Simulation summary

- CdAlSbTe [R3m, no. 160]: r²SCAN lattice thermal conductivity along the most conductive direction at 300 K (BTE, r2SCAN) 9.76 W/mK, r2SCAN gain in phonon thermal conductivity at 300 K with all elements monoisotopic 2.1 %
- anosovite-type Ta₃N₅: r²SCAN lattice thermal conductivity along the most conductive direction at 300 K (BTE, r2SCAN) 16.63 W/mK, r2SCAN gain in phonon thermal conductivity at 300 K with all elements monoisotopic 0.01 %
- ordered MgSe₀.₂S₀.₈ [R3̄m, no. 166], temperature: 300: r²SCAN lattice thermal conductivity along the most conductive direction at 300 K (BTE, r2SCAN) 6.77 W/mK, isotopically pure average lattice thermal conductivity at 300 K (r2SCAN, BTE) 6.32 W/mK, four-phonon scattering fraction for heat-carrying modes at 300 K from the Boltzmann transport equation with r2SCAN 13.8 %, phonon mean free path at 50% cumulative lattice thermal conductivity at 300 K (BTE, r2SCAN) 11.3 nm, lattice thermal conductivity along the a axis at 300 K from the Boltzmann transport equation with r2SCAN 6.77 W/mK, b-axis κl at T = 300 K obtained by solving the BTE with the r²SCAN functional 6.77 W/mK
- CaIn2O4 [Fd-3m]: r²SCAN lattice thermal conductivity along the most conductive direction at 300 K (BTE, r2SCAN) 14.68 W/mK
- HfSnO4 [Cmmm]: r²SCAN lattice thermal conductivity along the most conductive direction at 300 K (BTE, r2SCAN) 46.77 W/mK, r2SCAN gain in phonon thermal conductivity at 300 K with all elements monoisotopic 1.89 %
- Sr₆HfSe₈ [Fm3̄m, no. 225]: r²SCAN lattice thermal conductivity along the most conductive direction at 300 K (BTE, r2SCAN) 3.34 W/mK
- CsHoTe2 [P63/mmc]: r2SCAN+rVV10 lattice thermal conductivity along the most conductive direction at 300 K (BTE, r2SCAN) 2.28 W/mK
- Mg₂InPN₄ [Pmn2₁, no. 31]: r²SCAN lattice thermal conductivity along the most conductive direction at 300 K (BTE, r2SCAN) 33.42 W/mK